Calculated properties

r²SCAN predicts that Ba₄SeTe₃ (Pmmm) (remark: doubtful) has an electron effective mass m* of 0.39 m₀.
r²SCAN predicts that B₅N₄As (I4̄) (remark: doubtful) has an electron effective mass m* of 0.35 m₀.